Q: What does DFT (LDA) give for a P(C) center in cubic Si7C (space group P-43m) (1 in every 4 substituted) (remark: doubtful: it includes the strain energy of another functional's geometry)?
A: The substitution energy E_sub is -1.69 eV.

Q: What does DFT-r2SCAN give for a Sn(Sb) center (site 1 of 3) in trigonal In2AsSb (space group P3m1) (1 in every 9 substituted)?
A: The substitution energy E_sub is 0.95 eV.

Q: What does DFT (LDA) give for a Cl(S) center in orthorhombic BiAgS (space group Pnma) (1 in every 8 substituted) (remark: doubtful: it includes the strain energy of another functional's geometry)?
A: The substitution energy E_sub is -0.09 eV.

Q: What does DFT-PBEsol give for Li substituting for Ag in Cr2AgTe4 (space group I41/amd) (1 in 4)?
A: The substitution energy E_sub is -1.15 eV.

Task: estimate the DFT (LDA) result for a Sb(Sn) center in trigonal SnSi3C2Ge2 (space group P3m1) (1 in every 4 substituted) (remark: doubtful: it includes the strain energy of another functional's geometry).
Answer: substitution energy E_sub 1.56 eV

Q: What does DFT (LDA) give for a Bi(Ge) center in orthorhombic SnGeO4 (space group Pmn21) (1 in every 4 substituted) (remark: doubtful: it includes the strain energy of another functional's geometry)?
A: The substitution energy E_sub is 2.90 eV.

Task: estimate the DFT-PBE result for a Pt(Cu) center (6-fold site) in cubic Cu5Lu (1 in every 20 substituted).
Answer: substitution energy E_sub -1.17 eV

Q: What does DFT-PBEsol give for a Ti(Ga) center in cubic GaAl3N4 (space group Pm-3m) (1 in every 4 substituted)?
A: The substitution energy E_sub is -1.79 eV.

Q: What does rev-vdW-DF2 give for a Te(Se) center (site 1 of 3) in trigonal MoWSSe3 (space group P3m1) (1 in every 12 substituted)?
A: The substitution energy E_sub is 0.75 eV.

Task: estimate the MACE-MPA-0 (machine-learned potential) result for an I(Te) center (site 2 of 2) in trigonal Ga3InTe2S2 (space group P3m1) (1 in every 8 substituted) (remark: doubtful: it includes the strain energy of another functional's geometry).
Answer: substitution energy E_sub 0.16 eV

Task: estimate the MACE-MPA-0 (machine-learned potential) result for a Mn(Ni) center (site 5 of 5) in monoclinic Ni5Pt3Si8 (space group Pm) (1 in every 10 substituted).
Answer: substitution energy E_sub 0.28 eV

Q: What does rSCAN give for Ge substituting for Bi (next to 2 La, 7 Li and 1 Y) in Li6LaYBi4 (space group P2/m) (1 in 8) (remark: doubtful: it includes the strain energy of another functional's geometry)?
A: The substitution energy E_sub is 0.94 eV.